Simulation summary

CH2CH2I on the (111) surface of rhodium precovered with 6.0 chlorine atoms per nm², 1.01 nm² cell
functional: r²SCAN+rVV10//rev-vdW-DF2
remark: the same calculation in rev-vdW-DF2 missed its lab check on clean surfaces; the slab's lower magnetic state isn't used
ΔE_form with CH4, HI and H2 gases as the energy reference: 1.17 eV

cubic (zinc-blende) ZnS(110) with a 1:1 H2S:top-layer Zn ratio, one third of the H2S split to SH + H, S atom (in C2H6S; bonded to H and C, and to Zn of the surface; donating an H bond to S) of reacted EtSH (bonded to the surface, from which H2S came loose), coverage 0.82 per nm²
functional: r²SCAN+rVV10
remark: the surface is metastable, as it has a lower form; other products may be lower
interatomic distance between bonded S and H atoms: 1.37 angstrom
interatomic distance between bonded S and C atoms: 1.83 angstrom
adsorbate–surface S–Zn bond length: 2.44 angstrom
H···acceptor distance of the hydrogen bond donated to S: 2.39 angstrom
z − z(top heavy atom of the adsorbate-free surface): 0.0 angstrom

amorphous indium zinc oxide with an atomic In:Zn ratio of 2:1, Zn atom (bonded to 4 O; 3.11 Å from the defect) at an O vacancy (charge 0; the missing O was bonded to 3 In; nearest metals In at 1.6 Å, In at 2.0 Å, In at 2.4 Å, Zn at 3.1 Å and In at 3.5 Å)
functional: LAK on r²SCAN geometries
remark: such values missed their lab check; a learned potential made the glass; the sign means little, as η is near 1
zinc-67 quadrupolar coupling C_Q: 17.4 MHz

substitutional F on the O site in amorphous In-Ga-O (In:Ga = 2:1), at an O site originally bonded to In at 2.08 Å, In at 2.14 Å, In at 2.15 Å, In at 2.40 Å
functional: DD-PBE0
remark: a learned potential made the glass; not checked against measurements; one site in one model
Fermi level, counted upwards from the conduction band minimum, at which the ion takes two electrons and parts into a neutral O vacancy and a distant ion (charge +1): 0.68 eV

Ru (P63/mmc), periodically ordered alloy containing 1 Ag_Ru per 16 Ru lattice sites, neutral Ru15Ag cell of symmetry P-6m2, in tension along [0001], other stresses relaxed
functional: r2SCAN
remark: run without spin, though a magnetic state lies lower at the highest stress
interatomic distance for the most elongated Ru–Ru neighbor pair under 10% tensile strain: 2.944 angstrom
interatomic distance for the most elongated Ru–Ru neighbor pair under 12.5% tensile strain: 3.042 angstrom
interatomic distance for the most elongated Ru–Ru neighbor pair under 15% tensile strain: 3.130 angstrom
interatomic distance for the most elongated Ru–Ru neighbor pair under 17.5% tensile strain: 3.205 angstrom
interatomic distance for the most elongated Ru–Ru neighbor pair under 20% tensile strain: 3.290 angstrom

a-InGaZnO (In:Ga:Zn = 10:1:1), O atom (bonded to 3 In; 3.18 Å from the defect) at interstitial H (charge +1; as a hydroxyl; nearest metals Zn at 2.5 Å, In at 2.7 Å, In at 2.8 Å, In at 2.8 Å and In at 3.4 Å)
functional: HSE06 on r²SCAN geometries
remark: such values missed their lab check; a learned potential made the glass
¹⁷O QCC (C_Q): 4.84 MHz

trimethylsilylated α-cristobalite SiO2(101) (2.4 OSiMe3/nm², 2.4 OH/nm²), Cl atom (in Cl2OS; bonded to S; Cl-S 2.43 Å) of reacted SOCl2 (turned into CH3Cl2OS (with CH3 from the slab, on Si)), coverage 0.61 per nm²
functional: r²SCAN on r²SCAN+rVV10 geometries
remark: one of several forms of this termination; other products may be lower
ground-state q_Bader(Cl): -0.58 e
Q_Bader of Cl (final state, incl. core-hole charge): 0.07 e
Bader electron gain ΔN of the adsorbate in response to core ionization (overestimates the transferred charge): 0.18

aqueous conversion of [Ce(H2P2O7)(H2O)7]⁺ (capped square antiprismatic, doublet, ligand bound by 2 phosphoryl O, protonated at phosphoryl O ×2) to [Ce(H2P2O7)(H2O)7]⁺ (dodecahedral, doublet, ligand bound by 1 phosphoryl O, protonated at phosphoryl O ×2), ligand, in any protonation state: pyrophosphate
functional: r²SCAN-D4/SMD//B3LYP-D4 with no outer waters
remark: not checked against measurements; Ce's f orbital was held fixed, which can move it by several kJ/mol
Gibbs energy change under standard-state conditions at 25 °C: 9.7 kJ/mol

(2×1) Si(100) with one chlorine atom chemisorbed on each atom of the surface dimers, etch step (*Si)2(*SiCl)Si• + PF5(g) → (*Si)2(*SiCl)SiF + PF4(g) (the dangling bond taking F from PF5), 1.18 nm² cell
functional: r²SCAN+rVV10
Si–F distance of the newly created bond at the product geometry: 1.60 angstrom

V_As near the In0.5Al0.5As/In0.5Ga0.5As(001) interface, with the In0.5Al0.5As pseudomorphic, 5.1 Å into the In0.5Al0.5As from interface 1, at a site bonded to 2 Al + 2 In
functional: TASK
remark: one site in one model; the same calculation in HSE06 missed its lab check
U_eff (q = 0): -0.25 eV

Ti(N(CH3)2)4* → Ti(N(CH3)2)3* + N(CH3)2* step on a Ti5Si3(0001) slab with Si/Ti termination
functional: RPBE//rev-vdW-DF2
remark: this method puts whole depositions too far uphill; the program warned about an electronic state
reaction energy E_rxn, non-interacting separate adsorbates: -0.99 eV

alpha-quartz GeO2 (P3121), interstitial Ga, in the lowest form on its migration path
functional: r2SCAN
remark: a rival form or path lies close; not checked against measurements
lowest of the three principal elastic dipole components, charge +3, Fermi level pinned to the VBM (positive = lattice dilation): -0.8 eV
P2 (principal elastic dipole components ordered P1 ≤ P2 ≤ P3, positive = expansive), q = +3, EF = E_VBM: -0.3 eV
largest principal value of the elastic dipole tensor in charge state +3 with the Fermi level at the VBM (positive for lattice expansion): 3.1 eV

Mo(110), with half a layer of O in threefold hollows (2×1), Co atom (in C12H10Co2O6; bonded to 4 C and Co, and to 2 Mo of the surface) of reacted dicobalt hexacarbonyl tert-butylacetylene (rearranged), coverage 0.55 per nm²
functional: r²SCAN ΔSCF on r²SCAN+rVV10 geometries
remark: its lab check passed, but had no case like this; its calibration, in a metal, may not carry over; other products may be lower; less sure for a transition metal in a compound
BE(Co 2p3/2) relative to the Fermi edge with single-line experimental calibration: 779.87 eV

CoSi2 thermal ALD (Co(acac)3 → SiH3N(CH3)2) on Co/Si-terminated CoSi2(110), doses: 10 Pa for 2 s then 100 Pa for 10 s, with 5 s purges, acac: acetylacetonate
functional: a mean-field microkinetic model on RPBE//rev-vdW-DF2 (worse than guessing on published processes)
remark: this model missed its lab check; the model has no sink for the precursor's carbon, so any that stays limits growth; no growth of CoSi2, with solid Si3N4 favoured; that may be false, as this functional puts deposition too far uphill; not yet steady
net growth per cycle (GPC) of Co at 100 °C: 0.045 atoms/nm²
net growth per cycle (GPC) of Si at 100 °C: 0.091 atoms/nm²

Al3O3N (amorphous), reaction Al-N + HCl → Al-Cl + H-N of one molecule with one Al-N bond, at one 1.84 Å bond picked as typical, with the attacked Al bonded to 1 O and 3 N, and the leaving N to 4 Al at angles of 102°, 107° and 118° to the bond, in the product
functional: r²SCAN+rVV10
remark: a learned potential made the glass; other bonds change too; the molecule falls apart with no barrier; the attacked bond doesn't fully break
Al–N distance for the scissile bond (attacked to departing atom): 1.90 angstrom
d(Al–Cl) between the attacked atom and the Cl from the molecule: 2.62 angstrom
distance between the attacking molecule's chlorine and the transferring hydrogen: 2.01 angstrom
leaving N–transferred H separation: 1.02 angstrom

free-standing rs-AlN(110) (bulk space group Fm-3m, thickness of 10 cation layers), 2×2 cell, with 2 H2O taken up on each face per 46 Å² cell
functional: one-shot HSE06 on r²SCAN+rVV10 orbitals and geometries
remark: this method missed its lab check; sensitive to the arrangement of H; the k-mesh can miss a band edge
ionization energy from the bulk VBM averaged over both surfaces: 4.46 eV

unpassivated (110) face of rutile-structured TiO2, ordered monolayer of the amine C18H39N (R-NH2 → RNH2*, R = octadecyl), 2.61 molecules per nm², 1 per cell
functional: rev-vdW-DF2
remark: sensitive to the slab's thickness
number of tail bonds in the gauche conformation: 0 per cell
⟨N_bonds⟩ (molecule–surface): 1 per molecule
distance from the adsorbed molecule's N to the surface Ti it is bonded to: 2.30 angstrom

transition state of the gas-phase reaction Ru(EtCp)(dmpd) + Si(NH2)4 → Ru(dmpd)(NH2) + Si(NH2)3(cyclo[C(CH2CH3)CHCHCHCH]), singlet path, step 2 of 2; second reactant: a molecular model of an amino group; surface modeled: silicon nitride; dmpd: 2,4-dimethylpentadienyl
functional: ωB97X-D3(BJ)
remark: another of the model's groups binds in the highest saddle, which may lie too low
scissile Ru–C bond distance: 2.24 angstrom
Ru-C Mayer bond order (bond broken by the reaction): 1.08
scissile Si–N bond distance: 2.77 angstrom
Si-N Mayer bond order (bond broken by the reaction): 0.14
Ru–N separation for the bond created by the reaction: 2.07 angstrom
Mayer bond order for the ruthenium–nitrogen bond established in the course of the reaction: 0.70

P21/c monoclinic phase of Hf0.5Zr0.5O2 with Ga dopants at 12.5% of cation sites and charge-neutralizing O vacancies at 3.12% of sites, clamped to the polar phase's (111) plane at +2% biaxial strain, in its own lowest orientation, one quasi-random Hf14Zr14Ga4O62 cell
functional: r2SCAN
remark: not checked against measurements; the polar phase is strongly distorted
energy above the polar Pca2_1 film: 2.3 meV per formula unit

a-InGaZnO4, Zn atom (bonded to 4 O; 3.92 Å from the defect) at an O vacancy with one H 2.3 Å away (charge +1; as H on metal; the missing O was bonded to 1 In, 1 Ga and 2 Zn; the metals nearest to the vacant site are Ga at 2.0 Å, Zn at 2.2 Å, Zn at 2.4 Å, In at 3.0 Å and Ga at 3.1 Å)
functional: LAK on r²SCAN geometries
remark: such values missed their lab check; a learned potential made the glass
zinc-67 quadrupolar coupling C_Q: 28.4 MHz

Cu_Si at the coincidence interface of tetragonal MoSi2(110) with 3C-SiC(111) terminated by Si, substituting on the most compressed Si site, one solute atom per 0.71 nm², matched at 4:9 surface cells, rotated by 0.1°, SiC strained by -2% and -2.3%
functional: r2SCAN
remark: not checked against measurements; an idealized interface, with no sites tried inside the SiC
ΔE_seg from a substitutional site in bulk MoSi2 (negative = attractive): 0.88 eV

gas-phase ligand exchange Ru(dmpd)2 + AlCl3 → Ru(dmpd)Cl + Al(dmpd)Cl2, dmpd: 2,4-dimethylpentadienyl
functional: transition-state theory with Eckart tunneling on ωB97M-V//ωB97X-D3(BJ)
remark: not checked against measurements; in ωB97M-V at 300 °C it's limited by the products' separation, so only an upper bound; overstated, as the saddle lies below the reactants
log10 of the per-collision reaction probability at 100 °C in the high-pressure limit: -16.8
log10 of the per-collision reaction probability at 200 °C in the high-pressure limit: -12.8
log10 of the per-collision reaction probability at 300 °C in the high-pressure limit: -10.2
log10 of the per-collision reaction probability at 400 °C in the high-pressure limit: -8.4

ligand-exchange reaction YCl3 + Al(N(CH3)2)3 → Y(N(CH3)2)Cl2 + Al(N(CH3)2)2Cl in the gas phase
functional: collision-limit rate theory on PW6B95-D3(BJ)//ωB97X-D3(BJ)
remark: not checked against measurements; no saddle was found, and the real rate may be far lower; the pair may be trapped as a complex
log10 rate constant (upper bound, cm3 molecule-1 s-1, 100 °C, high-P limit): -11.7
log10 rate constant (upper bound, cm3 molecule-1 s-1, 200 °C, high-P limit): -11.0
log10 rate constant (upper bound, cm3 molecule-1 s-1, 300 °C, high-P limit): -10.6
log10 rate constant (upper bound, cm3 molecule-1 s-1, 400 °C, high-P limit): -10.3

interstitial fluorine (F) at the coincident interface between bilayer graphene and NiAl(110), one solute atom per 1.04 nm², matched at 9:20 surface cells, rotated by 30°, graphene strained by 0.8% and -1.2%
functional: RPBE+D4
remark: not checked against measurements; an idealized interface, with no sites tried inside the graphene
E_seg at the most stable site, relative to a bulk NiAl interstitial site (negative = bound): -3.89 eV

clean (-111) surface of monoclinic HfO2, one impact of a neutral 25 eV Ar atom, incident at 55° from the normal, on a line that passes 1.80 Å from Hf 1.2 Å below the top and 1.58 Å from O 0.4 Å below the top, slab at 0 K
functional: r2SCAN
remark: not checked against measurements; one trajectory, not a mean
residual energy change ΔE (relaxed slab and departed species at rest minus unperturbed slab and free projectile): 1.41 eV

CO adsorbate on a clean GaSb(110) substrate, coverage 0.63 per nm², intact
functional: HSE06-D3//r²SCAN+rVV10
remark: the same calculation in r2SCAN+rVV10 missed its lab check
electronic adsorption energy ΔE_ads, exothermic negative: -0.47 eV

hexagonal La2O3 (P-3m1), Sn on La's site, charge -2, spin 1/2, about C1 symmetry, nucleus: Sn with 3 O at 2.27 to 2.31 Å, part of the defect and with the most spin
functional: PBEsol on HSE06 geometries
remark: this charge is never the stable one
spin density integrated over the atom's Voronoi cell: 0.353 electrons

CHC adsorbed on Al/Cu-terminated θ-CuAl2 (101) slab
functional: r²SCAN+rVV10//rev-vdW-DF2
remark: the same calculation in rev-vdW-DF2 missed its lab check
energy of formation from CH4(g) and H2(g): 3.63 eV

elementary step CHCHCHCHCHCH* + O* → CHCHCHCHCCH* + OH* on W(110)
functional: harmonic transition-state theory on optB88-vdW//rev-vdW-DF2
remark: the same calculation in rev-vdW-DF2 missed its lab check on barriers
log10(kf/s⁻¹) at 200 °C, per site at unit coverages: -3.7
log10(kf/s⁻¹) at 300 °C, per site at unit coverages: -0.8
log10(kf/s⁻¹) at 400 °C, per site at unit coverages: 1.3
base-10 logarithm of the per-site reverse rate constant in s⁻¹ at 300 °C and unit coverages: 2.5

a regular As-As bond near the interface of Al2O3 on As-terminated GaAs(001), 1.0 Å into the GaAs from interface 1, the upper As-terminated (001) face of GaAs against Al2O3, at a site bonded to 1 As + 2 Ga
functional: HISS
remark: one site in one model; shallow levels aren't counted
q (E_VBM ≤ EF ≤ E_CBM, GaAs): 0.00 e

the gas-phase protolysis Ru(dmpd)2 + N2H4 → Ru(NH2NH)(dmpd) + Hdmpd, Hdmpd: 2,4-dimethyl-1,3-pentadiene, dmpd: 2,4-dimethylpentadienyl
functional: transition-state theory with Eckart tunneling on ωB97M-V//ωB97X-D3(BJ)
remark: this method missed its lab check on rates
log10 of the per-collision reaction probability at 100 °C in the high-pressure limit: -16.0
log10 of the per-collision reaction probability at 200 °C in the high-pressure limit: -13.8
log10 of the per-collision reaction probability at 300 °C in the high-pressure limit: -12.3
log10 of the per-collision reaction probability at 400 °C in the high-pressure limit: -11.3

a-InGaZnO (In:Ga:Zn = 2:3:1), O atom (of a hydroxyl; neighbours Ga at 2.18 Å (which has 5 O), In at 2.21 Å (6 O), In at 2.45 Å (4 O); H at 0.971 Å; 0.97 Å from the defect) at interstitial H (charge -1; as a hydroxyl; nearest metals Ga at 2.5 Å, In at 2.7 Å, Ga at 2.9 Å, In at 2.9 Å and Ga at 3.1 Å)
functional: HSE06 on r²SCAN geometries
remark: such values missed their lab check; a learned potential made the glass; metals trap two of the electrons, and in HSE06 such forms are almost never as stable as charge +1
¹⁷O QCC (C_Q): -6.29 MHz
asymmetry parameter η of the electric field gradient tensor: 0.10